Computed values

A nearest-neighbor P<sub>C</sub>–V<sub>C</sub> pair in 4H-silicon carbide (on the quasi-cubic site of C and the quasi-cubic site of C, net spin 0 μB at charge +3 and 1 μB at charge +2) was studied in r²SCAN + one-dimensional multiphonon theory with HSE06 coupling (remark: the pair isn't bound at some charges; from an extrapolated curve; other routes probably dominate; such values missed their lab check badly, and real capture can be far faster), where its σ<sub>n</sub>(T = 300 K) for direct multiphonon capture of an electron at a defect of charge +3 equals 1.1e-22 cm².

Within DD-r²SCAN, the point defect Hg<sub>Ge</sub> in germanium (in its lowest form at each charge) (remark: the spin is unsure) is found to have a (0/-) thermodynamic transition level above the valence band edge of 0.11 eV, a pressure dependence of the (0/-1) level above E<sub>V</sub>, d(E<sub>T</sub> − E<sub>V</sub>)/dP of 2 meV/GPa and a pressure coefficient of the (0/-1) transition level relative to the conduction band, as depth below the CBM of 46 meV/GPa. Experimentally, Ge (Fd-3m) has a defect level above the valence band of 0.088 eV (for Hg, acceptor).